PET-OMat-S (machine-learned potential) run on monoclinic LaFeC2 in Cc, no. 9 finished: lowest optical phonon at the zone centre (negative if imaginary) = 97.48 cm⁻¹
DFT-PBEsol run on CsMg3ZnPAs2 in Pmm2 finished: longitudinal speed of sound in a polycrystal = 3.800 km/s, transverse speed of sound in a polycrystal = 2.128 km/s, elastic Debye temperature = 242.3 K
MACE-MPA-0 (machine-learned potential) run on rhombohedral Sc4RhAu2Ga in R-3m, no. 166 finished: elastic constant C44 = 29.27 GPa, Poisson's ratio (Hill average) = 0.322, longitudinal speed of sound in a polycrystal = 4.016 km/s, transverse speed of sound in a polycrystal = 2.056 km/s, elastic Debye temperature = 257.4 K
DFT-PBEsol run on monoclinic Hf4Pt2In5 in P2/m, no. 10, (001) in-plane biaxial strain of -1.5% finished: volume = 20.2 Å³ per atom